Simulation summary

Task: estimate the RPBE//r2SCAN+rVV10 result for the etch step (*O)3SiH + HF(g) → (*O)3SiF + H2(g) (HF replacing H) on α-cristobalite SiO2(101) with 4.9 single silanols per nm² (1.63 nm² cell) (remark: r2SCAN+rVV10 missed its lab check on barriers).
Answer: activation barrier relative to the adsorbed reactants 1.84 eV, ΔE‡ measured from the separated reactants 1.45 eV and E(TS) − E(adsorbed products) 2.66 eV

Task: estimate the optB88-vdW//r2SCAN+rVV10 result for the reaction Si-H* + AsH3 → Si-AsH2* + H2 on Si(100)-(2×1), with one H on each dimer atom (1.18 nm² cell) (remark: r2SCAN+rVV10 missed its lab check on barriers).
Answer: activation energy from the adsorbed state 1.97 eV and transition-state energy referenced to the reactants at infinite separation 1.70 eV

Task: estimate the HSE06-D3(BJ)//r2SCAN+rVV10 result for the reaction Si2H6(g) → SiH3* + SiH3* (dissociative adsorption; SiH3 goes to the Si atom and SiH3 to the Ge atom) at the two atoms of one dimer (bare Si and bare Ge) on otherwise H-covered Si0.5Ge0.5(001)-2×1, strained to the lattice of Si (−2.0%) (2.36 nm² cell) (remark: r2SCAN+rVV10 missed its lab check on barriers; one random arrangement of the alloy).
Answer: activation barrier relative to the adsorbed state 0.79 eV, apparent barrier referenced to separated reactants 0.04 eV, activation energy of the reverse reaction 2.61 eV and energetic span of the reaction path (largest rise from any state to a later one) 0.79 eV

Task: estimate the ωB97M-V//r2SCAN+rVV10 result for the reaction [CHO2]* + Ru(EtCp)2 → EtCp* + [CHO2]Ru(EtCp) (Ru(EtCp)2 = bis(ethylcyclopentadienyl)ruthenium) at a full inhibitor layer of HCOOH (bound by HCOOH + NH2* → CHO2* + NH3; 4.3 per nm²), less one molecule per cell, on a-Si3N4 with 4.3 NH2/nm² and 4.3 NH/nm² (in-plane cell area 1.16 nm²) (remark: not checked against measurements; a higher saddle may lie on the way; crowded by its periodic images; from a constrained structure, not a true saddle; its edge-sharing tetrahedra may be unusually reactive; one patch of a glass that a learned potential made; the slab has a lower form).
Answer: activation energy from the adsorbed state 4.46 eV

Q: What does rev-vdW-DF2//r2SCAN+rVV10 give for the reaction PhSH → SPh* + H* (by S-H scission; PhSH = benzenethiol) on amorphous HfO2 with 6.7 OH per nm² (1.19 nm² cell) (remark: r2SCAN+rVV10 missed its lab check on barriers; one patch of a glass that a learned potential made)?
A: The activation energy from the adsorbed state is 0.11 eV and the transition-state energy referenced to the reactants at infinite separation is -0.79 eV.

Q: What does RPBE//r2SCAN+rVV10 give for the ligand transfer Cl* + Al(CH3)3 → CH3* + AlCl(CH3)2, which hands CH3 to a top Zn atom (originally bonded to 4 Cl) on (100) facet of δ-ZnCl2 (1.82 nm² slab cell) (remark: r2SCAN+rVV10 missed its lab check on barriers)?
A: The activation barrier relative to the adsorbed state is 0.82 eV, the energy of the TS referenced to the separated reactants is 1.03 eV, the E_a,reverse relative to an intermediate is -0.04 eV and the effective barrier including desorption, defined as the largest rise from any state to a later state is 1.03 eV.

Q: What does optB88-vdW//r2SCAN+rVV10 give for the reaction SiHCl3 → SiHCl2* + Cl* on amorphous Al2O3 with 7.2 OH per nm² (1.11 nm² cell) (remark: r2SCAN+rVV10 missed its lab check on barriers; includes a surface proton's move; one patch of a glass that a learned potential made; other bonds change too; the slab has a lower form)?
A: The activation energy from the adsorbed state is 0.25 eV.